DFT results

Q: What does DFT (r2SCAN) give for zirconium titanium molybdenum germanide (ZrTi$_{2}$MoGe$_{8}$) (C222, No. 21)?
A: The volume is 16.2 Å^3/atom.

Q: What does DFT (PBEsol) give for Hf$_{4}$TiC$_{2}$N$_{3}$ (Immm, No. 71)?
A: The volume is 11.4 Å^3/atom.

Q: What does DFT (PBEsol) give for Sn4Cd3HgS8 (P-3m1)?
A: The volume is 23.8 Å^3/atom.

Task: estimate the DFT (r2SCAN) result for CaNiSi2 (Cmcm).
Answer: volume 17.2 Å^3/atom